Simulation summary

Calculations on an O atom (bonded to 1 Ga and 2 Zn at 1.77 to 1.99 Å) in low-density amorphous structure of InGaZnO₄ at 5.53 grams per cubic centimetre (quenched structure 3, no defects) with r2SCAN with semicore states (remark: such values missed their lab check; a learned potential made the glass; the sign means little, as η is near 1) yield a C_Q(¹⁷O) of -4.85 MHz.